According to r²SCAN+U+rVV10, V₃O₇ in Pmmn, orthorhombic has a mean phonon frequency (V) of 359 cm-1 and a mean phonon frequency (O) of 457 cm-1.

At the DFT-r2SCAN level, ZrO2 in P42/nmc shows a mean phonon frequency (Zr) of 211 cm-1 and a mean phonon frequency (O) of 445 cm-1.

At the DFT-r2SCAN level, xenotime YPO₄ in I4₁/amd, tetragonal shows a mean phonon frequency (Y) of 200 cm-1, a mean phonon frequency (P) of 651 cm-1 and a mean phonon frequency (O) of 515 cm-1.

At the DFT-r2SCAN level, Mg₂HfO₄ in Fd3̄m, cubic shows a mean phonon frequency (Mg) of 332 cm-1, a mean phonon frequency (Hf) of 169 cm-1 and a mean phonon frequency (O) of 453 cm-1.

At the r²SCAN+rVV10 level, Tl₆SeI₄ in P4/mnc, tetragonal shows a mean phonon frequency (Tl) of 43 cm-1, a mean phonon frequency (Se) of 110 cm-1 and a mean phonon frequency (I) of 61 cm-1.

At the r²SCAN+rVV10 level, trigonal Mg₃Sb₂ shows a mean phonon frequency (Mg) of 191 cm-1 and a mean phonon frequency (Sb) of 101 cm-1.

According to DFT-r2SCAN, Ba₂Ta₂O₇ in Cmcm, orthorhombic has a mean phonon frequency (Ba) of 112 cm-1, a mean phonon frequency (Ta) of 176 cm-1 and a mean phonon frequency (O) of 419 cm-1.

At the r²SCAN+U level, Bi₃FeO₇ in P2₁, monoclinic shows a mean phonon frequency of 286 cm-1, a Debye temperature of the mean phonon frequency of 549 K, a widest phonon gap of 7 cm-1, a zero point energy of 53.3 meV/atom and an isochoric specific heat at 298 K of 0.286 J/(g K).

At the DFT-r2SCAN level, BaGa₄Sb₂O₁₂ in I4/m, tetragonal shows a mean phonon frequency (Ba) of 77 cm-1, a mean phonon frequency (Ga) of 239 cm-1, a mean phonon frequency (Sb) of 246 cm-1 and a mean phonon frequency (O) of 476 cm-1.

According to r²SCAN+rVV10, VF₅ in Pnma, orthorhombic has a mean phonon frequency (V) of 391 cm-1 and a mean phonon frequency (F) of 330 cm-1.

According to r²SCAN+U, ScWF₆ in R3̄, rhombohedral has a mean phonon frequency (Sc) of 314 cm-1, a mean phonon frequency (W) of 161 cm-1 and a mean phonon frequency (F) of 288 cm-1.

According to DFT-r2SCAN, AlSiO3 in P-31m has a mean phonon frequency (Al) of 436 cm-1, a mean phonon frequency (Si) of 535 cm-1 and a mean phonon frequency (O) of 543 cm-1.

According to r²SCAN+rVV10, Ca₅SnSe₆ in C2/m, monoclinic has a mean phonon frequency (Ca) of 174 cm-1, a mean phonon frequency (Sn) of 85 cm-1 and a mean phonon frequency (Se) of 125 cm-1.

At the DFT-r2SCAN level, monoclinic TcO₂ shows a mean phonon frequency (Tc) of 252 cm-1 and a mean phonon frequency (O) of 483 cm-1.

At the DFT-r2SCAN level, Sr₃LaNb₃O₁₂ in R3, rhombohedral shows a mean phonon frequency (Sr) of 131 cm-1, a mean phonon frequency (La) of 121 cm-1, a mean phonon frequency (Nb) of 259 cm-1 and a mean phonon frequency (O) of 404 cm-1.

At the r²SCAN+U level, SrCoAs₂O₇ in P2₁/c, monoclinic shows a mean phonon frequency (Sr) of 126 cm-1, a mean phonon frequency (Co) of 200 cm-1, a mean phonon frequency (As) of 327 cm-1 and a mean phonon frequency (O) of 461 cm-1.

At the DFT-r2SCAN level, Ca₂Sb₂O₇ in Imma, orthorhombic shows a mean phonon frequency (Ca) of 193 cm-1, a mean phonon frequency (Sb) of 249 cm-1 and a mean phonon frequency (O) of 449 cm-1.

At the DFT-r2SCAN level, Sr₃CdIrO₆ in R3̄c, rhombohedral shows a mean phonon frequency (Sr) of 139 cm-1, a mean phonon frequency (Cd) of 131 cm-1, a mean phonon frequency (Ir) of 191 cm-1 and a mean phonon frequency (O) of 374 cm-1.

At the DFT-r2SCAN level, BaP₃ in C2/m, monoclinic shows a mean phonon frequency of 221 cm-1, a Debye temperature of the mean phonon frequency of 423 K, a widest phonon gap of 32 cm-1, a zero point energy of 41.0 meV/atom and an isochoric specific heat at 298 K of 0.385 J/(g K).

At the DFT-r2SCAN level, GdCu₂O₄ in C2/c, monoclinic shows a mean phonon frequency (Gd) of 135 cm-1, a mean phonon frequency (Cu) of 250 cm-1 and a mean phonon frequency (O) of 437 cm-1.

According to DFT-r2SCAN, FrY₃F₁₀ in Fm3̄m, cubic has a mean phonon frequency (Fr) of 72 cm-1, a mean phonon frequency (Y) of 197 cm-1 and a mean phonon frequency (F) of 276 cm-1.

According to DFT-r2SCAN, Ba₄InNbO₈ in Cmmm, orthorhombic has a mean phonon frequency (Ba) of 102 cm-1, a mean phonon frequency (In) of 183 cm-1, a mean phonon frequency (Nb) of 255 cm-1 and a mean phonon frequency (O) of 346 cm-1.

At the r²SCAN+U level, rhombohedral Fe₃B₇O₁₃Cl shows a mean phonon frequency (Fe) of 190 cm-1, a mean phonon frequency (B) of 868 cm-1, a mean phonon frequency (O) of 605 cm-1 and a mean phonon frequency (Cl) of 164 cm-1.

At the r²SCAN+rVV10 level, BaSe₂F₁₀ in C2/c, monoclinic shows a mean phonon frequency (Ba) of 94 cm-1, a mean phonon frequency (Se) of 262 cm-1 and a mean phonon frequency (F) of 295 cm-1.